Calculated properties

formula; symmetry; system; method; remark; result
hexagonal tantalum nitride; P-62m, No. 189; Au dissolved, rich limits set by the pure elements or spontaneous vacancies, ignoring other compounds; PBEsol on r2SCAN geometries; "not checked against measurements; may not be converged with the cell's size; this route is in doubt"; "equilibrium activation energy of diffusion as an interstitial, from its most stable site (Ta-rich) 7.59 eV; equilibrium activation energy of diffusion as an interstitial, from its most stable site (N-rich) 10.28 eV"
hexagonal hafnium diboride; P6/mmm, No. 191; Zn dissolved, rich limits set by the pure elements or spontaneous vacancies, ignoring other compounds; optB86b-vdW on r2SCAN geometries; "not checked against measurements; may not be converged with the cell's size; this route is in doubt"; "equilibrium activation energy of diffusion as an interstitial, from its most stable site (Hf-rich) 10.16 eV; equilibrium activation energy of diffusion as an interstitial, from its most stable site (B-rich) 10.26 eV"